Computed values

* the third transition state in the aqueous cleavage of the Zr-O bond of Zr(OH)2F-OZr(OH)3 (a cluster model of ZrO2) by HF with H3O⁺, 3 further explicit waters, etchant at 1 mol/L, its parts already together, a path on which the metal first binds the new group; at this point: Zr-O breaks: ωB97M-V/SMD//B3LYP-D4 bond order (Wiberg) of the Zr–O linkage to the departing fragment 0.07, IAO atomic charge at the Zr centre 1.86 e, leaving O atom charge (IAO) -0.81 e
* α-gallium nitride, substitutional Si impurity at the Ga site next to a substitutional Fe impurity at the Ga site (Si_Ga–Fe_Ga), charge +1, spin 5/2, about C1 symmetry, nucleus: Ga with 4 N at 1.94 to 1.96 Å, 3.19 Å from the atom with the most spin: HSE06 (remark: the isotropic part lacks core polarization) ⁶⁹Ga isotropic hyperfine coupling 6.47 MHz, dipolar hyperfine coupling T(⁶⁹Ga) (A∥ = A_iso + 2T) 1.06 MHz
* α-AlF3(11-20) surface, reaction Al(TMEDA)* + 3 F* → Al vacancy + AlF3(TMEDA)(g) (TMEDA = tetramethylethylenediamine) at a top Al atom (originally bonded to 5 F), 1.39 nm² surface cell: HSE06-D3(BJ)//r²SCAN+rVV10 (remark: not checked against measurements) etch product desorption energy 4.68 eV
* α-cristobalite SiO2(101) slab with single (Q3) silanols at a coverage of 4.9 nm⁻², Zn atom (in CH2Zn; bonded to C, and to O of the surface) of the adsorbed product of the step O-ZnMe* + H → O-Zn(CH2)* + H2 (earlier: ZnMe2 binds at O-H and loses Me as CH4), adsorbed at an areal density of 0.61/nm²: r²SCAN on r²SCAN+rVV10 geometries (remark: the product may have lower forms) Bader effective charge of zinc in the ground state 1.06 e, Q_Bader of Zn (final state, incl. core-hole charge) 1.66 e, adsorbate's uptake of Bader electrons in response to core ionisation (overstates the charge transfer) 0.21
* gas-phase protolysis Ti(CH3)2Cp2 + HI → Ti(CH3)Cp2I + CH4: PW6B95-D3(BJ)//ωB97X-D3(BJ) (remark: the same calculation in ωB97M-V missed its lab check on activation energies) 298 K enthalpy of the transition structure for elementary step 2 of 2 on the singlet PES relative to infinitely separated reactants -62.8 kJ mol⁻¹
* In-Ga-Zn oxide (amorphous, 3:2:1 metal atomic ratio), O atom (bonded to 2 In, 1 Ga and 1 Zn; 2.52 Å from the defect) at an O vacancy holding one H (charge -1; as H on metal; the missing O was bonded to 1 In, 2 Ga and 1 Zn; nearest metals Ga at 1.8 Å, In at 1.9 Å, Ga at 2.3 Å, Zn at 2.3 Å and Ga at 3.5 Å): LAK on r²SCAN geometries (remark: such values missed their lab check; a learned potential made the glass; metals trap two of the electrons, and in HSE06 such forms are almost never as stable as charge +1) ¹⁷O quadrupole coupling C_Q (eQV_zz/h) 2.18 MHz
* cyclo[CH2CHCHCHCHCHCHCH] adsorbed on Rh(100): rev-vdW-DF2 net Bader charge of the adsorbate -0.20 e, Δφ on adsorption at 1.16 nm² per adsorbate -0.98 eV, highest harmonic wavenumber of the adsorbate 3022 cm-1
* the gas-phase oxidative addition Rh(hfac)(CO)2 + HCl → RhH(hfac)Cl(CO)2, hfac: hexafluoroacetylacetonate: PW6B95-D3(BJ)//ωB97X-D3(BJ) (remark: the same calculation in ωB97M-V missed its lab check on activation energies) activation enthalpy ΔH‡ at 298 K for the singlet pathway from isolated reactants 95.7 kJ mol⁻¹
* orthorhombic nickel monosilicide (Pnma), free-standing 1.28 nm thick (100) film, 20 atomic layers, Si termination top and bottom, bulk-truncated d_12(Si–Ni) = 0.87 Å, ordered H adatoms (5.4 nm⁻²) on the top face only, 300 K, I ∥ [010]: PBEsol on rescaled r²SCAN geometries (remark: not checked against measurements) ballistic conductance per unit width 7.08 G₀/nm, ballistic electrical conductance divided by cross-section area 0.430 ×10¹⁵ S/m², bulk-normalized ballistic conductance per area 0.744, ratio of electrical conductivity to that of the bulk for a common constant relaxation time 0.499, ballistic conductance ratio G/G_clean (same crystallographic direction) 0.809
* B1 MgO in which 2 Mg atoms are replaced by Al and 2 O atoms by N, in 16 formula units, lowest arrangement found, stress-free, space group Fmmm, pseudocubic axes a ≤ b ≤ c, single domain at 0 K and fixed strain: PBEsol (remark: the same calculation in r2SCAN+rVV10 missed its lab check; r2SCAN+rVV10 misses the rise in permittivity seen in real (Be,Mg)O films) lowest eigenvalue of ε(0) 12.4, intermediate principal value of the static permittivity tensor 13.0, static relative permittivity ε_r (maximum principal value) 13.3
* SiO2/Si0.75Ge0.25(110) strained to Si, interstitial H (charge +1; 1.2 Å into the amorphous SiO2 from the interface; nearest its centre are H at 0.0 Å, O at 1.0 Å and Si at 2.3 Å) in a stack: PBEsol on HSE06 geometries (remark: atoms' shifts narrowly missed their lab check; one small model of the interface) defect-induced initial-state Si 2p core-level shift for one atom 3.1 Å from the defect center 0.48 eV, mean initial-state O 1s core-electron binding energy shift (ΔCEBE) induced by the defect on 2 atoms lying 3.2 Å from its centre 0.39 eV, defect-induced initial-state O 1s core-level shift for one atom 3.3 Å from the defect center 0.86 eV, defect-induced initial-state Si 2p core-level shift for one atom 3.3 Å from the defect center 0.66 eV, mean initial-state Si 2p core-electron binding energy shift (ΔCEBE) induced by the defect on 2 atoms lying 3.4 Å from its centre 0.41 eV, defect-induced initial-state O 1s core-level shift for one atom 3.4 Å from the defect center 0.88 eV
* SiH(SiH3)2-H + H2O2 reaction (aqueous Si-H oxidation, cluster model of Si), stepwise oxidative pathway, 1 M etchant, 4 added explicit waters: B3LYP-D4/C-PCM (remark: this method missed its lab check) Gibbs energy change at 25 °C on going from the structure at the foot of the ωB97M-V barrier to the one at its top 135.6 kJ mol⁻¹
* amorphous In-Ga oxide (In:Ga = 2:1), O atom (bonded to 1 In and 2 Ga; 2.98 Å from the defect) at interstitial H (charge -1; as H on metal; nearest metals In at 1.8 Å, In at 1.8 Å, Ga at 3.0 Å, Ga at 3.1 Å and In at 3.3 Å): LAK on r²SCAN geometries (remark: such values missed their lab check; a learned potential made the glass; usually not the lowest form at this charge) ¹⁷O quadrupole coupling C_Q (eQV_zz/h) 5.16 MHz
* oxygen-assisted abstraction RuCl2(CO)3* + O* → RuCl2(CO)2* + CO2* on Ru(0001) precovered with 10.1 O per nm², surface cell area 1.59 nm²: RPBE//rev-vdW-DF2 (remark: the barrier may be too high, as the path starts above the reactants' lowest state; the barrier may be too low, as DFT didn't follow the whole path; a lower path may have been missed; DFT didn't follow the whole path) activation barrier from reactants adsorbed at infinite separation 2.08 eV
* reaction Ir(CH2CHCH2)(CO)3(g) + 7/2 H2(g) → Ir(s) + 3 CO(g) + 3 CH4(g): CCSD(T) with measured sublimation enthalpies reaction enthalpy at 298 K -1.79 eV
* corundum (alumina), substitutional Zr impurity at the Al site next to a substitutional Hf impurity at the Al site (Zr_Al–Hf_Al), net charge -2 e: r2SCAN (remark: such values missed their lab check) initial-state O 1s BE shift vs. pristine bulk (one atom at 3.3 Å from the defect center, lower-valued of 2 distinct environments there) -1.28 eV, O 1s BE(defective) − BE(pristine), initial state only, single atom, higher-valued of 2 kinds of site at 3.3 Å from the defect centre -1.07 eV, ΔE_B(O 1s) w.r.t. perfect bulk (initial-state approx., 1 atom, 4.7 Å from defect center) -1.22 eV
* wurtzite zinc oxide (P63mc), Zn monovacancy next to a substitutional Li impurity at the Zn site (V_Zn–Li_Zn), charge -1, spin 1, about C1 symmetry, nucleus: Zn with 4 O at 1.95 to 1.97 Å, 1.97 Å from the atom with the most spin, the higher in isotropic coupling's size of 2 such: HSE06 (remark: the isotropic part lacks core polarization) ⁶⁷Zn isotropic hyperfine interaction A_iso -10.3 MHz, b(⁶⁷Zn) (hyperfine convention A∥ = a + 2b) -0.87 MHz
* bare Co(0001) facet, reaction Ni(CO)4 → Ni(CO)3* + CO* (dissociative adsorption), 0.84 nm² surface cell: r²SCAN+rVV10 transition-state interatomic distance of the Ni–C bond broken in the reaction 2.24 Å, lower bound on the imaginary mode frequency at the first-order saddle point 46 cm-1
* amorphous In-Ga-Zn oxide (In:Ga:Zn = 1:4:1), O atom (bonded to 3 Ga at 1.87 to 1.89 Å), defect-free, quenched sample 5: r2SCAN (remark: such values missed their lab check; a learned potential made the glass) ¹⁷O quadrupole coupling C_Q (eQV_zz/h) 5.95 MHz, asymmetry parameter η of the electric field gradient tensor 0.35
* SiH3SiHSiH3 adsorbed on Si-terminated tetragonal WSi2(112) precovered with 14.5 Si per nm², 1.24 nm² cell: r²SCAN+rVV10//rev-vdW-DF2 (remark: the same calculation in rev-vdW-DF2 missed its lab check on clean surfaces; an adsorbed state may be short-lived; the search may have missed a lower arrangement of the layer) formation energy with SiH4(g) and H2(g) as reference states -1.24 eV, E_ads − E_ads(clean surface), positive if weaker -0.09 eV
* dissociation of adsorbed HI into adsorbed H and I on the Al-terminated (110) surface of D0₂₃-type ZrAl3: optB88-vdW//rev-vdW-DF2 (remark: the same calculation in rev-vdW-DF2 missed its lab check) E_a from the adsorbed reactant 0.00 eV, E_a,app (from the gas-phase reactant) -0.40 eV
* amorphous gallium zinc oxide with an atomic Ga:Zn ratio of 5:1, O atom (bonded to 2 Ga and 1 Zn; 3.70 Å from the defect) at interstitial H (charge +1; as a hydroxyl; nearest metals Ga at 2.4 Å, Ga at 2.4 Å, Ga at 2.6 Å, Zn at 2.7 Å and Zn at 3.1 Å): LAK on r²SCAN geometries (remark: such values missed their lab check; a learned potential made the glass) ¹⁷O quadrupole coupling C_Q (eQV_zz/h) 3.35 MHz
* V_O–H pair near the HfO2/GaN(0001) heterointerface, interface 1 between GaN (Ga face, (0001)) and amorphous HfO2, 0.8 Å into the HfO2: HISS (remark: one site in one model; includes a wider rearrangement of the stack; a lower structure may be missing; not checked against measurements) H binding energy E_b (free-atom reference, positive if bound, E_F at GaN midgap) 3.28 eV
* Si2N2O (Cmc21), Mn on Si's site, net spin 3 μB at charge 0 and 4 μB at charge -1: HISS (remark: such values missed their lab check) E(q = 0, R_eq of q = -1) − E(q = 0, R_eq of q = 0) 0.97 eV, mean number of phonons emitted (Huang–Rhys factor) on relaxing in charge state 0 from the charge -1 geometry 15, ħω_eff, charge state q = 0, along the 0/-1 configuration coordinate 56 meV, E(q = -1, R_eq of q = 0) − E(q = -1, R_eq of q = -1) 1.08 eV, mean number of phonons emitted (Huang–Rhys factor) on relaxing in charge state -1 from the charge 0 geometry 17, ħω_eff, charge state q = -1, along the 0/-1 configuration coordinate 54 meV
* β-gallium oxide (C2/m), substitutional Si impurity at the Ga site next to a substitutional Mg impurity at the Ga site (Si_Ga–Mg_Ga), charge +1, spin 1/2, on the Ga site with 4 O at a mean 1.84 Å and the Ga site with 6 O at a mean 2.00 Å, about C1 symmetry, nucleus: Ga with 4 O at 1.82 to 1.86 Å, 3.27 Å from the atom with the most spin: HSE06 ⁶⁹Ga nuclear quadrupole coupling eQV_zz/h -23.4 MHz, η_Q 0.89, Voronoi spin population of the atom -0.001 electrons, l = 1 component of the spin population in the atom's PAW sphere -0.001 electrons
* wurtzite aluminum nitride (P63mc), substitutional Ca impurity at the Al site next to a substitutional B impurity at the Al site (Ca_Al–B_Al), charge 0, spin 1/2, about Cs symmetry, nucleus: N with 1 B at 1.44 Å, 2 Al at 1.89 Å and 1 Ca at 2.25 Å, 3.36 Å from the atom with the most spin: HSE06 l = 1 component of the spin population in the atom's PAW sphere 0.017 electrons
* In-Ga-Zn oxide (amorphous, 5:1:6 metal atomic ratio), O atom (bonded to 4 Zn; 3.66 Å from the defect) at interstitial H (charge -1; as a hydroxyl; nearest metals Zn at 2.5 Å, Zn at 2.6 Å, Ga at 2.7 Å, In at 2.7 Å and In at 2.8 Å): r2SCAN (remark: such values missed their lab check; a learned potential made the glass; it may ionize in a larger cell; metals trap two of the electrons, and in HSE06 such forms are almost never as stable as charge +1; includes a lasting rearrangement of the glass) ¹⁷O quadrupole coupling C_Q (eQV_zz/h) 1.49 MHz, asymmetry parameter η of the electric field gradient tensor 0.84
* Ag_i in amorphous GeSe2, charge state q = +1, electron chemical potential at midgap, average over the cells' most stable sites: HSE06 on r²SCAN geometries (remark: not checked against measurements; a learned potential made the glass; the guest binds to a flaw of the glass in some cells; the glass settled further in some cells) E_sol (ref. free Ag atom) -2.30 eV
* orthorhombic molybdenum mononitride (Pnma), dissolved Cd, chemical potentials bounded by the elemental phases or spontaneous vacancy formation, competing compounds not considered: optB86b-vdW on r²SCAN geometries (remark: the same calculation in r2SCAN missed its lab check; the perfect host can distort, which makes this less sure; this route is in doubt) Q (V_Mo mechanism, equilibrium, Mo-rich, from the most stable site) 3.68 eV, equilibrium activation energy Q for diffusion via Mo vacancies in the N-rich limit, measured from its lowest-energy site 2.61 eV
* zinc-blende ZnS (F-43m), vacancy of S next to a vacancy of Zn, charge -2, atom: Zn with 3 S at 2.44 to 2.47 Å and 2 Zn at 2.82 Å, 1.8 Å from the defect: HSE06 ΔSCF on r²SCAN geometries (remark: such values missed their lab check, which had only other elements) Zn 2p core-level shift (CLS) referenced to the ideal bulk crystal -0.61 eV
* Mo(N(CH3)2)3 adsorbed on the Mo(321) surface carrying 13.2 preadsorbed O atoms per nm², surface cell area 1.67 nm²: r²SCAN+rVV10//rev-vdW-DF2 (remark: the same calculation in rev-vdW-DF2 missed its lab check on clean surfaces; the layer has a lower arrangement that the search missed) formation energy referenced to solid Mo and gas-phase CH4, NH3 and H2 3.56 eV
* 4H-silicon carbide, substitutional Sc impurity at the Si site next to a substitutional B impurity at the C site (Sc_Si–B_C), 4H polytype, charge -1, spin 1/2, on the hexagonal site of C and the quasi-cubic site of Si, about Cs symmetry, nucleus: Si with 4 C at 1.88 to 1.89 Å, 3.28 Å from the atom with the most spin: HSE06 (remark: the isotropic part lacks core polarization) ²⁹Si isotropic hyperfine coupling constant -14.0 MHz, b(²⁹Si) (A∥ = a + 2b) -0.77 MHz